Simulation summary

The point defect $\mathrm{Y_{Bi}}$ in rhombohedral BiAlO$_3$ (space group R3c) (12.5% Y substitution) was studied in hybrid DFT (HSE06), where its lattice parameter a equals 5.345 Å, its cell length c equals 13.27 Å, its average bond length at the dopant site (6 nearest neighbors) equals 2.361 Å and its ΔV$_{atom}$/V$_{atom}$ equals -1.625 %.

Within DFT (r2SCAN), ordered In$_{0.8}$Ga$_{0.2}$As (space group I$\bar{4}$m2) is found to have a lattice parameter a of 4.256 Å and a cell length c of 30.15 Å.